Fe5Pt5Pd2 (C2/m, monoclinic), (100) surface plane, 18.1 Å thick layer | DFT-r2SCAN (remark: doubtful: it includes the strain energy of another functional's geometry) | specific surface energy 2.11 J m⁻²
Ca4Zn3In (I4/mmm, tetragonal), (100) surface plane, 13.0 Å thick layer | N12 (remark: doubtful: it includes the strain energy of another functional's geometry) | specific surface energy 0.78 J m⁻²